HSE06 gives a near-interface O vacancy holding 2 H atoms at Al2O3 on (0001)-oriented 4H-SiC (in a-Al2O3 0.8 Å from interface 1, the Si-face 4H-SiC(0001)/a-Al2O3 interface) (remark: one site in one model; the passivant doesn't stay bonded at the defect; this method missed its lab check) an isotropic Si-29 hyperfine coupling of the atom with the most spin (charge state +3) of -325.2 MHz.
HISS predicts that Mn on Y's site in cubic Y2O3 (Ia-3) (on the Y site with 6 O neighbours at a mean 2.28 Å, net spin 4 μB at charge 0 and 5 μB at charge -1) (remark: the host also self-traps holes; such values missed their lab check) has an emission width at 0 K (hole capture at charge -1) of 0.54 eV.
HSE06-D3(BJ)//r²SCAN+rVV10 gives the etch step (*O)2SiF2 + NF3(g) → (*O)SiF3 + *ONF2 (NF3 breaking the Si-O back bond) on a-SiO2 (4.1 F/nm²) (at the Si atom initially bonded to two F (1.56, 1.58 Å) and two O (1.60, 1.61 Å), 1.61 Å bond cleaved, 1.45 nm² surface cell) (remark: one edge is a state of the slab's back; one patch of a glass that a learned potential made; one site of one small amorphous model; the surface is metastable, as it has a lower form) a computed gap of the thin slab with its surface states (before the step) of 7.63 eV, a highest occupied level of the slab (before the step, relative to vacuum) of -9.82 eV, a lowest unoccupied level of the slab (before the step, relative to vacuum) of -2.19 eV and a computed gap of the thin slab with its surface states (with the products adsorbed) of 7.20 eV.
HSE06 on r²SCAN+rVV10 geometries predicts that antipolar orthorhombic Pbca ZrO2 with an erbium cation fraction of 6.25% and a compensating oxygen-vacancy concentration of 1.56% of O sites (coherent with the (001) plane of the polar phase at 0% biaxial strain, in its own most stable orientation, one SQS supercell (Zr30Er2O63)) (remark: not checked against measurements) has an energy relative to the polar Pca21 film of -1.2 meV per formula unit.